Calculated properties

CsGeSe3 (No. 2); PET-MAD-S 1.6+D3(BJ) (machine-learned potential); formation energy: -0.7 eV/atom
Ag5Sc (No. 216); DFT-PBEsol; calculated band gap: 0.0 eV
Zn3Pd2 (No. 164); DFT-PBEsol; formation energy: -0.3 eV/atom
AlIn5Sb3As3 (No. 156); DFT-HSE06; calculated band gap: 0.0 eV
ordered Rb0.5Na0.5ZnP (No. 164); DFT-PBEsol (remark: without LO-TO splitting); highest zone-center phonon frequency: 331 cm-1
AlPd2Mg2 (No. 71); EAM (force field) (remark: doubtful: it relaxed to a cell whose proportions differ from the given one's by over 8%; without LO-TO splitting); highest zone-center phonon frequency: 312 cm-1
CdAg2SiSeTe3 (No. 8), (100)-plane biaxial strain: -3.6%, cell clamped out of plane; PET-OMat-S (machine-learned potential) (remark: without LO-TO splitting); highest zone-center phonon frequency: 388 cm-1
Ir3Ti2Sr (No. 123); vdW-DF3-opt2; density of states within about 0.2 eV of the Fermi level: 0.620 states/eV per atom